Calculated properties

crystal; space group; system; method; remark; C 1s XPS binding energy shift from the pristine host (initial-state approximation, one atom 2.6 Å away from the defect center) [eV]; C 1s XPS binding energy shift from the pristine host (initial-state approximation, one atom 2.7 Å away from the defect center) [eV]; C 1s XPS binding energy shift from the pristine host (initial-state approximation, one atom 3.2 Å away from the defect center) [eV]; initial-state C 1s core-level binding-energy shift relative to the perfect crystal (single atom 3.4 Å from the defect center, lower value of the 2 inequivalent sites at that distance) [eV]; initial-state ΔEB(C 1s) w.r.t. perfect crystal (one atom at r = 3.4 Å from defect center, higher-valued of 2 site types at this r) [eV]; C 1s XPS binding energy shift from the pristine host (initial-state approximation, one atom 3.5 Å away from the defect center) [eV]
4H-SiC; P63mc; Cl on C's site next to N on C's site, 4H polytype, charge +2, on the C site with 4 Si at 1.88 to 1.90 Å; DFT-r2SCAN; such values missed their lab check; 0.87; 0.88; 1.04; 0.54; 1.05; 0.81